Simulation summary

HoHg<sub>2</sub> (space group P6/mmm, no. 191) was studied in r²SCAN, where its CIE L* equals 77, its a* value equals 2, its b* (CIELAB color) equals 6 and its C* equals 7.
Ru<sub>2</sub>GaAs (space group P4/mmm, no. 123) was studied in r²SCAN, where its CIE L* equals 77, its a* value equals -4, its b* (CIELAB color) equals -5 and its C* equals 7.
Within r²SCAN, Y3Au7Ga4 (space group C2/m) is found to have a CIE L* of 80, an a* value of 1, a b* (CIELAB color) of 4 and a C* of 4.
Within r²SCAN, Mg<sub>3</sub>NiRh<sub>2</sub>Zn<sub>3</sub> (space group P-62m, no. 189) is found to have a CIE L* of 81, an a* value of 3, a b* (CIELAB color) of 2 and a C* of 4.
Within r²SCAN, Ni<sub>2</sub>RhPt<sub>3</sub> (space group P4/mmm, no. 123) is found to have a CIE L* of 87, an a* value of 1, a b* (CIELAB color) of 3 and a C* of 3.
Within r²SCAN, Cu<sub>4</sub>ZnSn (space group F-43m, no. 216) is found to have a CIE L* of 86, an a* value of 4, a b* (CIELAB color) of 2 and a C* of 5.
Ti<sub>4</sub>AuC<sub>2</sub>P (space group P-6m2, no. 187) was studied in r²SCAN, where its CIE L* equals 72, its a* value equals 3, its b* (CIELAB color) equals -6 and its C* equals 7.
Sc2NiRh3 (space group R-3m) was studied in r²SCAN, where its CIE L* equals 86, its a* value equals 0.00, its b* (CIELAB color) equals 2 and its C* equals 2.
Sc4Ni3Zn (space group P4/mmm) was studied in r²SCAN, where its CIE L* equals 66, its a* value equals 0.00, its b* (CIELAB color) equals -6 and its C* equals 6.
Within r²SCAN, TiNiRhIn (space group I-4m2, no. 119) is found to have a CIE L* of 79, an a* value of -2, a b* (CIELAB color) of 5 and a C* of 5.
Within r²SCAN, La<sub>6</sub>Mg<sub>5</sub>Sn (space group Cmmm, no. 65) is found to have a CIE L* of 80, an a* value of 1, a b* (CIELAB color) of 3 and a C* of 4.
Ni<sub>8</sub>Ge<sub>2</sub>Si (space group C2/m, no. 12) was studied in r²SCAN, where its CIE L* equals 78, its a* value equals 2, its b* (CIELAB color) equals 7 and its C* equals 7.
Sr<sub>2</sub>La<sub>3</sub>Si<sub>7</sub> (space group P-62m, no. 189) was studied in r²SCAN, where its CIE L* equals 76, its a* value equals -2, its b* (CIELAB color) equals 6 and its C* equals 6.
Sc<sub>3</sub>As (space group Pnma, no. 62) was studied in r²SCAN, where its CIE L* equals 72, its a* value equals 3, its b* (CIELAB color) equals 10 and its C* equals 10.
ScHfPd<sub>4</sub>Si<sub>2</sub> (space group Amm2, no. 38) was studied in r²SCAN, where its CIE L* equals 76, its a* value equals -1, its b* (CIELAB color) equals -1 and its C* equals 2.
Within r²SCAN, RhPd<sub>5</sub>In<sub>2</sub> (space group Pbam, no. 55) is found to have a CIE L* of 85, an a* value of -1, a b* (CIELAB color) of 6 and a C* of 6.